{"compound": "amorphous SiO2 slab with an areal density of 4.1 OH per nm²", "system": "etch step (*O)2Si(OH)2 + HF(g) + H2O(g) → (*O)SiF(OH)2 + *OH + H2O(g) (HF breaking the Si-O back bond, with H2O as the proton's relay), four-coordinate silicon site, initial bond distances to oxygen 1.60, 1.63, 1.64 and 1.64 Å, 1.45 nm² cell", "method": "r²SCAN+rVV10", "remark": "one patch of a glass that a learned potential made; one site of one small amorphous model; the surface is metastable, as it has a lower form", "interatomic Si-F distance in the activated complex (bond made by the reaction) [Å]": 1.90, "O-H distance at the transition state (a bond that the reaction forms, shorter of two) [Å]": 1.03, "O-H distance at the transition state (a bond that the reaction forms, longer of two) [Å]": 1.71, "F-H separation at the saddle point (bond broken in the reaction) [Å]": 1.49, "O-H separation at the saddle point (bond broken in the reaction) [Å]": 1.00, "Si-O separation at the saddle point (bond broken in the reaction) [Å]": 1.69}